Computed values

Q: What does GGA-PBEsol give for Sr2MgO2I2 [C2/m] (+2% biaxial strain in the (001) plane)?
A: The volume per atom is 25 Å³ per atom.

Q: What does rVV10 give for Zr2TiS2Se4 [P3m1] (-2% biaxial strain in the (0001) plane)?
A: The volume per atom is 23 Å³ per atom.